polar orthorhombic (Pca21) Hf0.5Zr0.5O2 with Y on 6.25% of the cation sites and H on 3.12% of the anion sites (stress-free, one quasi-random Hf15Zr15Y2O62H2 cell, uniform polarization reversal with oxygen crossing the cation planes, through Pbcm) was studied in r2SCAN+rVV10 (remark: not checked against measurements), where its switching barrier equals 141.2 meV per formula unit, its energy of the reversed state relative to the start, with the dopants left in place equals 1.5 meV per formula unit and its spontaneous polarization (half the charge switched along c) equals 66.1 μC/cm². Within HSE06, the Si vacancy near the interface of a SiO2 layer on 4H-SiC(1-100) (2.1 Å into the 4H-SiC from interface 2, at a site bonded to 4 C, Fermi level at the VBM of 4H-SiC, against Si) (remark: one site in one model; not checked against measurements) is found to have a formation energy (charge -1) of 9.50 eV, a formation energy (charge -2) of 12.15 eV and a formation energy (charge -3) of 15.33 eV. the aqueous cleavage of the Si-O bond of Si(OH)3-OH by F⁻ (no further explicit waters, etchant at 1 mol/L, associative path) was studied in r2SCAN-D4/SMD//B3LYP-D4 (remark: this method missed its lab check; with so few waters the barrier may be far off), where its Gibbs energy barrier at 25 °C (largest rise from the reactants or any minimum reached first) equals 58.2 kJ/mol and its log10 of the Eyring rate per bond in s⁻¹ (25 °C, 1 mol/L of etchant) equals 2.6. Within r2SCAN ΔSCF, an O atom (of a hydroxyl; neighbours Zn at 1.91 Å (which has 4 O), In at 2.30 Å (6 O); H at 0.976 Å; 0.98 Å from the defect) at interstitial H (charge +1; as a hydroxyl; nearest metals Zn at 2.4 Å, In at 2.6 Å, In at 2.8 Å, In at 2.9 Å and In at 3.0 Å) in amorphous indium zinc oxide with an atomic In:Zn ratio of 2:1 (remark: a learned potential made the glass; the structure isn't a minimum in HSE06; without the cell's charged background, about 0.2 eV higher per unit of positive charge) is found to have a core-level O 1s binding-energy shift (relative to its element's mean in the defect-free film) of 1.27 eV. Zr at the Rh(111)/α-Al2O3(0001) coincidence interface with Al-terminated α-Al2O3 (A = 0.75 nm² per solute, coincidence lattice of 3:1 surface meshes, azimuthal rotation 30°, Al2O3 strained by -2.2% and -2.2%) was studied in r²SCAN (remark: this method missed its lab check; an idealized interface, with no sites tried inside the Al2O3; the cell's two interfaces act on each other across the thin layer; a lower structure may exist; a lower, rearranged form isn't counted; the host has moments that may be an artifact), where its Rice-Wang change in the work of separation per solute atom (negative if embrittling) (solute on the Rh fracture surface) equals -0.03 eV and its change in the work of separation per area (solute on the Rh fracture surface) equals -0.01 J/m². An O atom (neighbours Zn at 1.91 Å (which has 3 O), Zn at 1.94 Å (4 O), Zn at 2.01 Å (4 O), Zn at 2.14 Å (4 O); 3.49 Å from the defect) at an O vacancy holding one H (charge 0; as H on metal; the missing O was bonded to 2 In and 2 Zn; nearest metals In at 2.0 Å, Zn at 2.1 Å, In at 2.2 Å, Zn at 2.2 Å and Zn at 3.5 Å) in amorphous In-Ga-Zn-O (In:Ga:Zn = 1:1:2) was studied in r²SCAN (remark: a learned potential made the glass; this form is never the stable one in HSE06), where its net s spin on the atom (in its PAW sphere) equals 0.003 electrons and its net p spin on the atom (in its PAW sphere) equals 0.036 electrons. The etch step *TiI2 + *I → TiI3(g) (the Ti is an adatom, and takes I from the terrace) on Ti(0001) with a terrace I coverage of 3.4 nm⁻² (1.19 nm² surface cell) was studied in transition-state theory on r2SCAN+rVV10 (remark: not checked against measurements; r2SCAN+rVV10's magnetism here may be an artefact; the products lie above the transition state; the saddle may be that of another motion), where its log10 of the rate constant of crossing the barrier in s⁻¹ (25 °C) equals 4.9, its log10 of the rate constant of crossing the barrier in s⁻¹ (250 °C) equals 8.1 and its log10 of the rate constant of crossing the barrier in s⁻¹ (600 °C) equals 9.9. Within r2SCAN+rVV10, the reaction Sn-O + CH3OH → Sn-OCH3 + H-O of one molecule with one Sn-O bond in SnO2 with an amorphous structure (at one 2.09 Å bond picked for a low product, with the attacked Sn bonded to 6 O, and the leaving O to 3 Sn at angles of 106° and 124° to the bond, at the transition state) (remark: a learned potential made the glass; a higher saddle may lie on the way) is found to have an imaginary wavenumber with the rest of the glass held still of 606 cm-1, a distance from the attacked Sn to the leaving O of 2.86 Å, a distance from the attacked Sn to the molecule's O of 2.18 Å, a distance from the molecule's O to the transferred H of 0.98 Å and a distance from the leaving O to the transferred H of 1.75 Å.